Cu3Au-type Ni3Mn
functional: LDA
density of states within about 0.2 eV of the Fermi energy: 1.256 states/eV per atom
degree of spin polarisation around E_F: 11.88 %
maximum spin magnetic moment on a single atom: 2.948 Bohr magnetons
observed: ordered moment 3.18 μB (for Mn, ordered alloy, average Mn moment)

rock-salt scandium(III) nitride
functional: GGA-PBEsol
density of states within about 0.2 eV of the Fermi energy: 0.025 states/eV per atom

CaPbRu2O6 [#121], at the lattice parameters of SrPbRu2O6
functional: r²SCAN
density of states within about 0.2 eV of the Fermi energy: 0.335 states/eV per atom
degree of spin polarisation around E_F: -83.28 %
maximum spin magnetic moment on a single atom: 1.459 Bohr magnetons

C11b tungsten silicide
functional: GGA-PBE
density of states within about 0.2 eV of the Fermi energy: 0.092 states/eV per atom

Hg2O (dimercury oxide) [#224]
functional: GGA-PBE
remark: doubtful
density of states within about 0.2 eV of the Fermi energy: 0.261 states/eV per atom

Ta6CN2 [#149], uniaxially strained by +1.2% along [0001]
functional: LDA
density of states within about 0.2 eV of the Fermi energy: 0.293 states/eV per atom
strain energy per atom: 2.316 meV per atom
σ_uniaxial (tensile > 0): 4.769 GPa

In2TiAlSbAs3 [#8]
functional: GGA-PBEsol
density of states within about 0.2 eV of the Fermi energy: 0.389 states/eV per atom
degree of spin polarisation around E_F: 82.39 %
maximum spin magnetic moment on a single atom: 0.756 Bohr magnetons

PdAgCuBi [P3m1]
functional: GGA-PBEsol
density of states within about 0.2 eV of the Fermi energy: 0.394 states/eV per atom
ħω_p (directional average): 6.456 eV
bare in-plane plasma frequency ω_p,ab: 6.286 eV
ħω_p,c: 6.782 eV
⟨ρλ⟩ (orientational average): 10.94 10⁻¹⁶ Ω m²
ρλ figure of merit for basal-plane transport: 11.13 10⁻¹⁶ Ω m²

NbRuSi [#216], at the lattice parameters of VRuSi
functional: r²SCAN+rVV10
density of states within about 0.2 eV of the Fermi energy: 1.008 states/eV per atom
Fermi velocity averaged over the Fermi surface: 3.749 10⁵ m/s

SbRuO3 [R3c]
functional: WC
density of states within about 0.2 eV of the Fermi energy: 0.461 states/eV per atom

InAgAu2Sn2 [Immm]
functional: r²SCAN
density of states within about 0.2 eV of the Fermi energy: 0.390 states/eV per atom

cubic SrWO3
functional: MS2
density of states within about 0.2 eV of the Fermi energy: 0.328 states/eV per atom

SnPbZrNbO6 [#44], uniaxially strained by +1.5% along [100]
functional: GGA-PBEsol
density of states within about 0.2 eV of the Fermi energy: 0.277 states/eV per atom
strain energy per atom: 0.898 meV per atom
σ_uniaxial (tensile > 0): 1.459 GPa

HfV2O6 [C222]
functional: GGA-PBE
density of states within about 0.2 eV of the Fermi energy: 0.238 states/eV per atom
degree of spin polarisation around E_F: 97.01 %
maximum spin magnetic moment on a single atom: 0.941 Bohr magnetons

SmY2O4Cl [#123]
functional: GGA-PBE
density of states within about 0.2 eV of the Fermi energy: 0.601 states/eV per atom
degree of spin polarisation around E_F: 100 %
maximum spin magnetic moment on a single atom: 4.972 Bohr magnetons

BiSmCuO4 [#107]
functional: r²SCAN
density of states within about 0.2 eV of the Fermi energy: 0.699 states/eV per atom
degree of spin polarisation around E_F: 86.60 %
maximum spin magnetic moment on a single atom: 4.852 Bohr magnetons

PbTaCSn [#25]
functional: GGA-PBE
density of states within about 0.2 eV of the Fermi energy: 0.343 states/eV per atom
Fermi velocity averaged over the Fermi surface: 4.868 10⁵ m/s

NaAu2 [Fd-3m]
functional: SCAN
density of states within about 0.2 eV of the Fermi energy: 0.223 states/eV per atom

Au3In4Sn2 [#164], uniaxially strained by +1.5% along [0001]
functional: GGA-PBEsol
density of states within about 0.2 eV of the Fermi energy: 0.360 states/eV per atom
strain energy per atom: 1.008 meV per atom
σ_uniaxial (tensile > 0): 0.995 GPa

ordered MnGeSe1.5Te0.5 [#6], uniaxially strained by -1.6% along [100]
functional: rev-vdW-DF2
density of states within about 0.2 eV of the Fermi energy: 0.288 states/eV per atom
degree of spin polarisation around E_F: -16.57 %
maximum spin magnetic moment on a single atom: 4.254 Bohr magnetons
strain energy per atom: 1.117 meV per atom
σ_uniaxial (tensile > 0): -1.010 GPa

AgGaOS [#156]
functional: r²SCAN
density of states within about 0.2 eV of the Fermi energy: 0.363 states/eV per atom
Fermi velocity averaged over the Fermi surface: 2.698 10⁵ m/s

LaRh2As2 [#129], +0.75% biaxial strain parallel to (001)
functional: LAK
density of states within about 0.2 eV of the Fermi energy: 0.649 states/eV per atom

MnVO3 [#148]
functional: GGA-PBEsol
remark: doubtful
density of states within about 0.2 eV of the Fermi energy: 0.401 states/eV per atom
degree of spin polarisation around E_F: -90.42 %

SrTiNi2Sb2 [#160]
functional: GGA-PBEsol
density of states within about 0.2 eV of the Fermi energy: 0.324 states/eV per atom